First-principles data

At the transition-state theory on optB88-vdW//r2SCAN+rVV10 level, the reaction O-H* + Mo(cht)(CO)3 → O-Mo(CO)3(cht·H)* (Mo(cht)(CO)3 = tricarbonyl(cycloheptatriene)molybdenum) at a full inhibitor layer of acetic acid (bound by AcOH + OH* → C2H3O2* + H2O; 3.4 per nm²) on amorphous SiO$_2$ film surface with an areal OH density of 4.1/nm² (at a gas pressure of 10 Pa, in a 1.45 nm² simulation cell) (remark: not checked against measurements; one patch of a glass that a learned potential made; the product can fall back, so it assumes a further step that takes 1 s; the slab has a lower form; with estimated vibrations) shows a common logarithm of the net per-site reaction rate in s⁻¹ at 150 °C, competition from other reactions ignored of -22.1, a common logarithm of the net per-site reaction rate in s⁻¹ at 250 °C, competition from other reactions ignored of -20.6 and a common logarithm of the net per-site reaction rate in s⁻¹ at 350 °C, competition from other reactions ignored of -19.5.
At the transition-state theory on optB88-vdW//r2SCAN+rVV10 level, the reaction [C4H9O3P]H* + Hf(NMe2)4 → [C4H9O3P]Hf(NMe2)3* + HNMe2 (Hf(NMe2)4 = tetrakis(dimethylamido)hafnium) at a full inhibitor layer of butylphosphonic acid (bound by BuPO3H2 + OH* → PC4H10O3* + H2O; 3.3 per nm²), less one molecule per cell, on amorphous HfO2 with 6.7 OH per nm² (1.19 nm² cell, gas at 10 Pa) (remark: not checked against measurements; from a constrained structure, not a true saddle; one patch of a glass that a learned potential made; the top may be a constrained point on the way into the layer; the true top may be higher; with estimated vibrations) shows a common logarithm of the net per-site reaction rate in s⁻¹ at 150 °C, competition from other reactions ignored of 1.4, a common logarithm of the net per-site reaction rate in s⁻¹ at 250 °C, competition from other reactions ignored of 0.2 and a common logarithm of the net per-site reaction rate in s⁻¹ at 350 °C, competition from other reactions ignored of -0.9.
At the transition-state theory on r2SCAN+rVV10 level, the reaction O-[C4H12NSi]* + Ru(EtCp)2 → O-Ru(EtCp)* + [C4H12NSi]EtCp (Ru(EtCp)2 = bis(ethylcyclopentadienyl)ruthenium) at a full inhibitor layer of bis(dimethylamino)dimethylsilane (bound by SiMe2(NMe2)2 + H* → SiC4H12N* + C2H7N; 1.8 per nm²) on amorphous Al$_2$O$_3$ film surface with an areal OH density of 7.2/nm² (at a gas pressure of 10 Pa, in a 1.11 nm² simulation cell) (remark: not checked against measurements; from a constrained structure, not a true saddle; one patch of a glass that a learned potential made; the final products' energy is unknown; the slab has a lower form; with estimated vibrations) shows a common logarithm of the net per-site reaction rate in s⁻¹ at 150 °C, competition from other reactions ignored of -67.1, a common logarithm of the net per-site reaction rate in s⁻¹ at 250 °C, competition from other reactions ignored of -54.7 and a common logarithm of the net per-site reaction rate in s⁻¹ at 350 °C, competition from other reactions ignored of -46.3.
At the transition-state theory on rev-vdW-DF2//r2SCAN+rVV10 level, the reaction Ru(tmm)(CO)2* + H2 → Ru(tmm)(CO)2(H2) (which leaves the surface) on amorphous Si3N4 with 4.3 NH2 and 4.3 NH per nm², carrying the product of Ru(tmm)(CO)3 → Ru(tmm)(CO)2* + CO (at a gas pressure of 10 Pa, in a 1.16 nm² simulation cell) (remark: not checked against measurements; a higher saddle may lie on the way; its edge-sharing tetrahedra may be unusually reactive; one patch of a glass that a learned potential made; the slab has a lower form) shows a common logarithm of the net per-site reaction rate in s⁻¹ at 150 °C, competition from other reactions ignored of -6.1, a common logarithm of the net per-site reaction rate in s⁻¹ at 250 °C, competition from other reactions ignored of -4.1, a common logarithm of the net per-site reaction rate in s⁻¹ at 350 °C, competition from other reactions ignored of -2.7 and a common logarithm of the net per-site reaction rate in s⁻¹ at 450 °C, competition from other reactions ignored of -1.6.
At the transition-state theory on r2SCAN+rVV10 level, the reaction Ru(dmpd)2 → C14H21Ru* + H* (by C-H scission; Ru(dmpd)2 = bis(2,4-dimethylpentadienyl)ruthenium) at a full inhibitor layer of aniline (bound by aniline → C6H6N* + ½ H2; 1.9 per nm²), less one molecule per cell, on clean ruthenium (0001) surface (at a gas pressure of 10 Pa, in a 1.57 nm² simulation cell) (remark: not checked against measurements; with estimated vibrations) shows a common logarithm of the net per-site reaction rate in s⁻¹ at 150 °C, competition from other reactions ignored of 4.2, a common logarithm of the net per-site reaction rate in s⁻¹ at 250 °C, competition from other reactions ignored of 4.1 and a common logarithm of the net per-site reaction rate in s⁻¹ at 350 °C, competition from other reactions ignored of 4.1.
According to transition-state theory on rev-vdW-DF2//r2SCAN+rVV10, the reaction HfCl4 → HfCl3* + Cl* at a full inhibitor layer of 3-hexyne (bound by hexyne → C6H9* + ½ H2; 2.8 per nm²), less one molecule per cell, on bare TiN(100) (1.78 nm² cell, gas at 10 Pa) (remark: not checked against measurements; its electronic state is in doubt; the product can fall back, so it assumes a further step that takes 1 s; with estimated vibrations) has a common logarithm of the net per-site reaction rate in s⁻¹ at 150 °C, competition from other reactions ignored of -9.4, a common logarithm of the net per-site reaction rate in s⁻¹ at 250 °C, competition from other reactions ignored of -7.4 and a common logarithm of the net per-site reaction rate in s⁻¹ at 350 °C, competition from other reactions ignored of -7.3.
At the transition-state theory on rev-vdW-DF2//r2SCAN+rVV10 level, the reaction Ta(NtBu)(NMe2)3 → C10H26N4Ta* + H* (by C-H scission; Ta(NtBu)(NMe2)3 = (tert-butylimido)tris(dimethylamido)tantalum) at a full inhibitor layer of aniline (bound by aniline → C6H6N* + ½ H2; 2.0 per nm²) on clean tungsten (110) surface (at a gas pressure of 10 Pa, in a 1.48 nm² simulation cell) (remark: not checked against measurements; assumes that the H is carried off; with estimated vibrations) shows a common logarithm of the net per-site reaction rate in s⁻¹ at 150 °C, competition from other reactions ignored of -0.4, a common logarithm of the net per-site reaction rate in s⁻¹ at 250 °C, competition from other reactions ignored of -1.6 and a common logarithm of the net per-site reaction rate in s⁻¹ at 350 °C, competition from other reactions ignored of -2.4.
At the transition-state theory on r2SCAN+rVV10 level, the reaction Hf(NMe2)4 → Hf(NMe2)3* + NMe2* (Hf(NMe2)4 = tetrakis(dimethylamido)hafnium) at a full inhibitor layer of methanethiol (bound by MeSH → CH3S* + ½ H2; 6.1 per nm²) on clean copper (111) surface (at a gas pressure of 10 Pa, in a 1.48 nm² simulation cell) (remark: not checked against measurements; a product has no bond to the surface, and might desorb; a surface atom is drawn up, over an unknown barrier; an unconfirmed saddle; other bonds change too; the product can fall back, so it assumes a further step that takes 1 s; with estimated vibrations) shows a common logarithm of the net per-site reaction rate in s⁻¹ at 150 °C, competition from other reactions ignored of -34.1, a common logarithm of the net per-site reaction rate in s⁻¹ at 250 °C, competition from other reactions ignored of -31.1 and a common logarithm of the net per-site reaction rate in s⁻¹ at 350 °C, competition from other reactions ignored of -29.0.